Computed values

Task: estimate the HSE06 result for a Pd_{Si} center in GeSi3 (P-4m2) (at the 1c lattice site of an ordered alloy, surrounded by 4 silicon atoms averaging 2.36 Å from the site) (remark: this method missed its lab check on levels).
Answer: zero-phonon line for hole capture in charge state -1 0.66 eV, reorganization energy for hole capture by the q = -1 defect 0.13 eV, mean phonon energy ħω for hole capture at q = -1 31 meV, S (Huang–Rhys, lower bound) for h⁺ capture at q = -1 4.3, classical hole capture barrier (q = -1) 0.52 eV and luminescence peak if a centre of charge -1 captures a hole radiatively 0.53 eV

Task: estimate the HSE06 on r²SCAN geometries result for an O atom (bonded to 1 In and 3 Zn; 2.96 Å from the defect) at an O vacancy holding two H (charge +2; as one H on metal and a hydroxyl; the missing O was bonded to 2 In and 2 Zn; nearest metals Zn at 2.0 Å, In at 2.1 Å, In at 2.6 Å, Zn at 3.0 Å and Zn at 3.0 Å) in amorphous indium zinc oxide with an atomic In:Zn ratio of 1:2 (remark: such values missed their lab check; a learned potential made the glass).
Answer: ¹⁷O QCC (C_Q) -2.19 MHz